Within r2SCAN+rVV10, a vacancy of Mo beside a vacancy of Se in free-standing monolayer 2H-MoSe2 (remark: such values missed their lab check) is found to have a trap level E_t − E_v (0/+) of 0.04 eV, a trap depth E_c − E_t (0/+) of 1.53 eV, an ε(+1/0) vs. vacuum of -5.54 eV, a trap level E_t − E_v (-/0) of 0.84 eV, a trap depth E_c − E_t (-/0) of 0.73 eV and an ε(0/-1) vs. vacuum of -4.74 eV.

oxygen interstitial defect in a-In-Ga-O, In/Ga = 1/1 (site with a peroxo group for q = 0, binding Ga (1.90 Å) and In (2.43 Å) through one O, and two In (2.12, 2.14 Å) through the other) was studied in r²SCAN (remark: a learned potential made the glass; not checked against measurements, and a related check on crystals missed; one site in one model), where its trap level E_t − E_v (2-/0) equals 0.92 eV.

A Bi dopant on an Al site in monoclinic Al7InN8 (space group Cm) (atomically ordered alloy, substitution at the 2a Wyckoff site, 4 neighbouring N atoms, average site–N distance 1.91 Å) was studied in r2SCAN with HSE06 band edges (remark: spin-orbit coupling matters here, and is left out; the host's gap may be too narrow), where its trap level E_t − E_v (+/2+) equals 1.48 eV, its trap depth E_c − E_t (+/2+) equals 3.05 eV, its trap level E_t − E_v (0/+) equals 2.27 eV and its trap depth E_c − E_t (0/+) equals 2.27 eV.

Tungsten in an interstitial position (W_i) in hafnium(IV) oxide (space group Pca21) was studied in HSE (remark: a lower state may be missing; spin-orbit coupling matters here, and is left out; less sure for a partly filled d or f shell; an unsure finite-size correction; the host's gap may be too narrow; this method missed its lab check), where its trap level E_t − E_v (5+/6+) equals 1.53 eV and its trap depth E_c − E_t (5+/6+) equals 4.54 eV.

Within HSE, boron in an interstitial position (B_i) in molybdenite (moly disulfide) (space group P63/mmc) (remark: a lower state may be missing; this method missed its lab check) is found to have a trap level E_t − E_v (-/+) of 0.54 eV and a trap depth E_c − E_t (-/+) of 0.91 eV.

Sb on Ge's site next to a vacancy of Ge in diamond-cubic Ge (space group Fd-3m) (net spin 1 μB at charge 0 and 2 μB at charge -1) was studied in DD-r2SCAN (remark: the spin is unsure; depends on the cell's size), where its trap level E_t − E_v (-/0) equals 0.16 eV and its trap depth E_c − E_t (-/0) equals 0.54 eV.

Within HISS, carbon in an interstitial position (C_i) in beta-gallium sesquioxide (space group C2/m) (M_tot = 0 μ_B at q = +4, M_tot = 1 μ_B at q = +3) (remark: one charge is never the lowest (negative U); this method missed its lab check) is found to have a trap level E_t − E_v (3+/4+) of 3.38 eV and a trap depth E_c − E_t (3+/4+) of 2.01 eV.

Within HSE, niobium atom replacing sulfur in a free-standing 2H-WS2 monolayer (remark: such values missed their lab check) is found to have a trap level E_t − E_v (0/+) of 0.83 eV, a trap depth E_c − E_t (0/+) of 1.54 eV, an ε(+1/0) vs. vacuum of -5.29 eV, a trap level E_t − E_v (-/0) of 2.37 eV, a trap depth E_c − E_t (-/0) of -0.01 eV and an ε(0/-1) vs. vacuum of -3.74 eV.

Within DD-r2SCAN, a silicon vacancy defect (Vac_Si) in 4H-carborundum (most stable geometry for each charge state) (remark: the spin is unsure; not checked against measurements) is found to have a trap level E_t − E_v (-/0) of 1.48 eV, a pressure coefficient of the (0/-1) transition level relative to the valence band maximum of -7 meV/GPa and a ∂(E_CBM − ε(0/-1))/∂P of 10 meV/GPa.

Within r²SCAN, Hf on Si's site in β-Si3N4 (space group P63/m) (net spin 0 μB at charge 0 and 1 μB at charge -1) (remark: this method missed its lab check) is found to have a trap level E_t − E_v (-/0) of 4.07 eV and a trap depth E_c − E_t (-/0) of 0.91 eV.

The silicon–silicon complex (Si_Al–Si_Al) in aluminium nitride (most stable geometry for each charge state) was studied in HSE (remark: the pair may not be bound; not checked against measurements), where its trap level E_t − E_v (0/2+) equals 4.83 eV, its pressure coefficient of the (+2/0) transition level relative to the valence band maximum equals 21 meV/GPa and its ∂(E_CBM − ε(+2/0))/∂P equals 22 meV/GPa.

Experimentally, Si (Fd-3m) has a defect level above the valence band of 0.34 eV (for Ag, 300 K, acceptor). Silver on a lattice site (Ag_Si) in elemental silicon (most stable geometry for each charge state) was studied in r²SCAN (remark: the spin is unsure), where its trap level E_t − E_v (-/0) equals 0.49 eV, its pressure coefficient of the (0/-1) transition level relative to the valence band maximum equals -10 meV/GPa and its ∂(E_CBM − ε(0/-1))/∂P equals -8 meV/GPa.